{"compound": "hafnium molybdenum chromium nitride HfMo₂CrN₄", "space_group": "P6̄m2", "system": "P6̄m2 configuration, 14% heteroatomic pairs", "method": "SevenNet-0 (machine-learned potential)", "formation energy from the elements [eV atom⁻¹]": -0.67}
{"compound": "C₆H₆N₂O₂Te", "space_group": "P1̄", "method": "r²SCAN+D3(BJ)", "distance from C to its farthest first-shell neighbor [Å]": 1.466}
{"compound": "barium tantalum oxide BaTaO₂", "space_group": "C2/m", "method": "DFT (PBEsol)", "remark": "doubtful: it relaxed to a cell whose proportions differ from the given one's by over 8%", "density of electronic states g(E) within roughly 0.2 eV on either side of the Fermi level [states/eV per atom]": 0.644, "average electron speed at the Fermi level [10⁵ m/s]": 3.759}
{"compound": "intermetallic TaPd₈", "space_group": "I4/mmm", "method": "PET-OMat-S (machine-learned potential)", "polycrystalline shear modulus in the Voigt-Reuss-Hill approximation [GPa]": 62.99, "Hill Young's modulus EH [GPa]": 168.6, "C11 [GPa]": 280.9, "C12 [GPa]": 91.89, "C13 [GPa]": 150.5, "C33 [GPa]": 216.3}